{"formula": "zinc-blende InP", "sg": "F-43m", "case": "In on P's site, charge +3, spin 1/2, about Cs symmetry, nucleus: In with 4 P at 2.54 to 2.58 Å, 6.51 Å from the atom with the most spin, mean of 2 alike", "xc": "HSE06", "remark": "this charge is never the stable one", "net spin on the atom (in its Voronoi cell) [electrons]": 0.004, "net s spin on the atom (in its PAW sphere) [electrons]": 0.001, "net p spin on the atom (in its PAW sphere) [electrons]": 0.003, "net d spin on the atom (in its PAW sphere) [electrons]": 0.002}
{"formula": "hexagonal lanthanum oxide", "case": "fluorine-aluminum pair (F_O–Al_La), charge 0, spin 1/2, on the O site with 6 La at a mean 2.73 Å, about C1 symmetry, nucleus: La with 7 O at 2.41 to 2.97 Å, 3.76 Å from the atom with the most spin", "xc": "HSE06", "remark": "the cell is far too small for this state", "net spin on the atom (in its Voronoi cell) [electrons]": 0.112, "net s spin on the atom (in its PAW sphere) [electrons]": 0.001, "net p spin on the atom (in its PAW sphere) [electrons]": 0.005, "net d spin on the atom (in its PAW sphere) [electrons]": 0.042, "net f spin on the atom (in its PAW sphere) [electrons]": 0.010}
{"formula": "monoclinic HfO2", "sg": "P21/c", "case": "F on O's site next to Nb on Hf's site, charge -1, spin 1/2, on the O site with 3 Hf at a mean 2.08 Å, about C1 symmetry, nucleus: Nb with 6 O at 2.10 to 2.28 Å and 1 F at 2.24 Å, part of the defect and with the most spin", "xc": "DD-PBE0 on HSE06 geometries", "remark": "this charge is never the stable one", "net spin on the atom (in its Voronoi cell) [electrons]": 0.952}
{"formula": "GaP (gallium phosphide)", "case": "osmium-on-gallium substitution (Os_Ga), charge 0, spin 1/2, about C3v symmetry, nucleus: Os with 4 P at 2.27 to 2.30 Å, part of the defect and with the most spin", "xc": "HSE06", "net spin on the atom (in its Voronoi cell) [electrons]": 0.477, "net s spin on the atom (in its PAW sphere) [electrons]": 0.023, "net p spin on the atom (in its PAW sphere) [electrons]": 0.015, "net d spin on the atom (in its PAW sphere) [electrons]": 0.345, "net f spin on the atom (in its PAW sphere) [electrons]": -0.002}
{"formula": "HfZrO₄ (HZO)", "sg": "Pc, No. 7", "case": "cobalt-on-hafnium substitution (Co_Hf), polar orthorhombic phase, Hf and Zr in alternate (001) planes, charge -3, spin 1, about C1 symmetry, nucleus: Zr with 7 O at 1.97 to 2.29 Å, 3.15 Å from the atom with the most spin", "xc": "DD-PBE0 on HSE06 geometries", "net spin on the atom (in its Voronoi cell) [electrons]": -0.039}
{"formula": "4H-silicon carbide", "sg": "P6₃mc, No. 186", "case": "oxygen-magnesium pair (O_C–Mg_Si), 4H polytype, charge -1, spin 1/2, on the hexagonal site of C and the quasi-cubic site of Si, about Cs symmetry, nucleus: Si with 4 C at 1.88 to 1.90 Å, 2.72 Å from the atom with the most spin, mean of 2 alike", "xc": "PBEsol on HSE06 geometries", "net spin on the atom (in its Voronoi cell) [electrons]": 0.051}
{"formula": "rutile tin dioxide", "case": "aluminum-aluminum pair (Al_Sn–Al_Sn), charge 0, spin 1, about C1 symmetry, nucleus: Sn with 6 O at 2.06 to 2.10 Å, 3.54 Å from the atom with the most spin", "xc": "PBEsol on HSE06 geometries", "remark": "not a gapped ground state in this method", "net spin on the atom (in its Voronoi cell) [electrons]": -0.002}
{"formula": "diamond (carbon)", "case": "substitutional tungsten atom (W_C), charge +1, spin 1/2, about D2d symmetry, nucleus: W with 12 C at 1.86 to 2.60 Å, part of the defect and with the most spin", "xc": "PBEsol on HSE06 geometries", "net spin on the atom (in its Voronoi cell) [electrons]": 0.647}